Q: What does HSE06@PBE give for a two-dimensional crystal of CdI2-type MgCl2 (4 ML)?
A: The CBM depth below vacuum is 1.98 eV.